r2SCAN meta-GGA gives triclinic K3Fe2S4 (P-1) a total magnetic moment per atom of 0.00 μB per atom. GGA-PBE predicts that trigonal V7S8 (P-3m1) has a total magnetic moment per atom of 0.07 μB per atom. HSE06+D3 predicts that rhombohedral ZrSnSe3 (R-3) has a total magnetic moment per atom of 0.00 μB per atom. r2SCAN meta-GGA gives tetragonal La5P2S3 (I4/mmm) a total magnetic moment per atom of 0.00 μB per atom. r2SCAN meta-GGA predicts that orthorhombic SrLu2ZnO5 (Immm) has a total magnetic moment per atom of 0.00 μB per atom. r²SCAN+rVV10 gives Mn5Fe2S8 (C2) a total magnetic moment per atom of 0.33 μB per atom. r2SCAN meta-GGA predicts that orthorhombic LuYAl2O6 (Pmc21) has a total magnetic moment per atom of 0.00 μB per atom. optB86b-vdW gives orthorhombic K4PdS3 (Immm) a total magnetic moment per atom of 0.00 μB per atom. r²SCAN+rVV10 predicts that tetragonal KInTe2 (I4/mcm) has a total magnetic moment per atom of 0.00 μB per atom. r2SCAN meta-GGA predicts that monoclinic Y2Hf2O7 (Cm) has a total magnetic moment per atom of 0.00 μB per atom. GGA-PBE predicts that hexagonal Ba3BeO3Te (P63/mmc) has a total magnetic moment per atom of 0.00 μB per atom. GGA-PBE gives CsAg2VTe4 (Pma2) a total magnetic moment per atom of 0.00 μB per atom. r²SCAN+rVV10 predicts that orthorhombic CaNi2AlO6 (Ama2) (remark: the magnetic order is undecided) has a total magnetic moment per atom of 0.00 μB per atom. r²SCAN+rVV10 predicts that CsNaP2S6 (C2) has a total magnetic moment per atom of 0.00 μB per atom. vdW-DF-cx gives monoclinic Mg(OH)2·H2O (C2) a total magnetic moment per atom of 0.00 μB per atom. r2SCAN meta-GGA predicts that BaLa2O4 (Fd-3m) has a total magnetic moment per atom of 0.00 μB per atom. r2SCAN meta-GGA gives tetragonal LuHfAs2 (P-4m2) a total magnetic moment per atom of 0.00 μB per atom. r²SCAN+U predicts that Ba2Sr5V2O11 (I4/mmm) has a total magnetic moment per atom of 0.00 μB per atom. r²SCAN+U gives rhombohedral NiBO3 (R-3) a total magnetic moment per atom of 0.20 μB per atom. r²SCAN+rVV10 predicts that Li3Ba2As4 (Ibam) has a total magnetic moment per atom of 0.00 μB per atom. r2SCAN meta-GGA gives monoclinic CuFeO(AsO4) (C2/c) a total magnetic moment per atom of 0.00 μB per atom. r²SCAN+rVV10 gives rhombohedral RbTl3Br2Cl2 (R-3m) a total magnetic moment per atom of 0.00 μB per atom. r²SCANh predicts that orthorhombic Ca2SiS4 (Pnma) has a total magnetic moment per atom of 0.00 μB per atom. r2SCAN meta-GGA predicts that alpha-cristobalite SiO2 (P41212) has a total magnetic moment per atom of 0.00 μB per atom.